DFT results

[MS-B86bl] delta-NbN: mean Fermi velocity = 9.100 10⁵ m/s
[MS1] monoclinic Si2BGe (C2/m, monoclinic): mean Fermi velocity = 8.849 10⁵ m/s
[r2SCAN+rVV10] orthorhombic PdCu (Pmmn, orthorhombic): mean Fermi velocity = 4.444 10⁵ m/s
[DFT (LDA)] AgBi2Sb (Pmmm) (remark: doubtful): mean Fermi velocity = 7.975 10⁵ m/s
[vdW-DF-C09] VRh3 (Pm-3m), -0.8% biaxial strain in the (001) plane: mean Fermi velocity = 4.929 10⁵ m/s, energy relative to the unstrained cell = 2.600 meV/atom, mean in-plane stress, positive in tension = -3.939 GPa
[DFT (LDA)] tetragonal V2PdLi (P4/mmm, tetragonal) (remark: doubtful): mean Fermi velocity = 3.230 10⁵ m/s
[WC] hexagonal LuPo (P63/mmc, hexagonal) (remark: doubtful): mean Fermi velocity = 4.220 10⁵ m/s
[DFT-PBEsol] orthorhombic PdCu2Si (Amm2, orthorhombic) (remark: doubtful): mean Fermi velocity = 6.606 10⁵ m/s
[DFT-PBEsol] orthorhombic PtNi (Pmmn, orthorhombic), uniaxially strained by -2% along [001] (remark: doubtful): mean Fermi velocity = 2.564 10⁵ m/s
[DFT (LDA)] hexagonal HfN (P63/mmc, hexagonal), initially P63/mmc (remark: doubtful): mean Fermi velocity = 4.984 10⁵ m/s
[WC] L12 PtCu3, +2% equibiaxial strain in (110) (remark: doubtful): mean Fermi velocity = 5.130 10⁵ m/s
[OFR2] trigonal ZnBi2 (P-3m1, trigonal), [1-100]–[0001] shear strain: +1.8%: mean Fermi velocity = 6.966 10⁵ m/s
[DFT-PBEsol] NiAs-type ScTe (P63/mmc), -1.5% biaxial strain in the (10-10) plane, other dimensions held (remark: doubtful): mean Fermi velocity = 3.230 10⁵ m/s
[DFT (LDA)] HgSbAs (P3m1) (remark: doubtful): mean Fermi velocity = 8.376 10⁵ m/s
[WC] cubic RuPtAgAl (F-43m, cubic) (remark: doubtful: the smearing may have much effect on the result): mean Fermi velocity = 2.184 10⁵ m/s, largest spin moment on one atom = 0.000 μB
[DFT-PBEsol] hexagonal AuBi (P63/mmc, hexagonal) (remark: doubtful): mean Fermi velocity = 9.772 10⁵ m/s